Simulation summary

Task: estimate the r2SCAN+U result for AlFe₇O₃₂P₈ (P1).
Answer: bulk modulus 7 GPa

Q: What does r²SCAN give for Ca₆Pd₅ (C2/m)?
A: The bulk modulus is 45 GPa.

Q: What does r²SCAN give for ThCr2Si2-type Ir₂Si₂Y?
A: The bulk modulus is 188 GPa.

Q: What does r²SCAN give for ErMnSi (Pnma)?
A: The bulk modulus is 89 GPa.

Task: estimate the r²SCAN result for C₂NbTa₂ (R3̄m).
Answer: bulk modulus 278 GPa

Task: estimate the r2SCAN+rVV10 result for Cu₃GeO₄ (Cmcm).
Answer: bulk modulus 69 GPa

Task: estimate the r2SCAN+rVV10 result for In₃₁RuSb₃₂ (P4̄3m).
Answer: bulk modulus 47 GPa

Q: What does r2SCAN+rVV10 give for Ag₃BiTe₃ (R3̄)?
A: The bulk modulus is 39 GPa.

Task: estimate the r2SCAN+rVV10 result for C₄Sc₅Ta (C2/m).
Answer: bulk modulus 135 GPa

Task: estimate the GGA-PBEsol result for MnP-type AsRh.
Answer: bulk modulus 182 GPa

Q: What does r²SCAN give for GdISe (Pmmn)?
A: The bulk modulus is 14 GPa.

Q: What does r²SCAN give for HoBi7Zn16V8O48 (P1)?
A: The bulk modulus is 86 GPa.

Q: What does r²SCAN give for Ni₂SiZn (Fm3̄m)?
A: The bulk modulus is 199 GPa.

Q: What does r²SCAN give for BaIrO₅ (P1̄)?
A: The bulk modulus is 63 GPa.

Q: What does r²SCAN give for Ir₃Mg₂Zr (Cmmm)?
A: The bulk modulus is 176 GPa.

Q: What does r²SCAN give for Ru2Ir3 (C2/c)?
A: The bulk modulus is 365 GPa.

Q: What does r²SCAN give for Cd₇Cs₈F₄₈In₈Ru (Cm)?
A: The bulk modulus is 35 GPa.

Task: estimate the r²SCAN result for Ba₂O₃₂Ta₁₅ (R3̄).
Answer: bulk modulus 146 GPa

Q: What does r2SCAN+rVV10 give for Mg₅Pt₂Sr (Immm)?
A: The bulk modulus is 53 GPa.

Q: What does r²SCAN give for Be8Al8MoSi7N24 (P1)?
A: The bulk modulus is 217 GPa.

Q: What does r²SCAN give for CdK₄P₂ (R3̄m)?
A: The bulk modulus is 18 GPa.

Q: What does r2SCAN+rVV10 give for As₂Li₈Se (Immm)?
A: The bulk modulus is 38 GPa.

Task: estimate the r²SCAN result for AlFeY (Imma).
Answer: bulk modulus 82 GPa

Task: estimate the r²SCAN result for B₄Fe₂Mo (Immm).
Answer: bulk modulus 261 GPa

Task: estimate the r²SCAN result for Fe₂Mn₁₃ (C2/m).
Answer: bulk modulus 88 GPa

Task: estimate the r²SCAN result for Al₂OsPd (P4/mmm).
Answer: bulk modulus 205 GPa

Q: What does r²SCAN give for CaCeH₆Re (F4̄3m)?
A: The bulk modulus is 73 GPa.

Q: What does r2SCAN+D4 give for O₉Sb₂Si₃ (P6₃/m)?
A: The bulk modulus is 47 GPa.

Q: What does r²SCAN give for Cu₄O₉P₂ (P1̄)?
A: The bulk modulus is 84 GPa.

Q: What does r2SCAN+rVV10 give for C₃Cr₂Nb₂ (C2/m)?
A: The bulk modulus is 235 GPa.

Task: estimate the r²SCAN result for AlCuSeTe (Cc).
Answer: bulk modulus 63 GPa

Task: estimate the r2SCAN+rVV10 result for ordered Mg₀.₅Cd₀.₅Te₀.₂₅Se₀.₇₅ (C2).
Answer: bulk modulus 49 GPa